wurtz-stannite Cu₂HgSiS₄, Mn dopant on a Si site (Mn_Si), 1 in 4 | HSE06 | calculated widest gap near the Fermi level 1.091 eV
(10-11)-oriented Mg₃Ni₂In₂ surface (space group R-3m, #166), 11.5 Å film | r2SCAN | mean distance to the nearest neighbour 2.644 Å | distance between the film's outermost nuclei 9.763 Å | shortest distance between two atoms 2.579 Å